CsTlIn₂Br₄ in P2/m, monoclinic
functional: r2SCAN
average Br-site bond length (6 nearest neighbors): 3.413 Å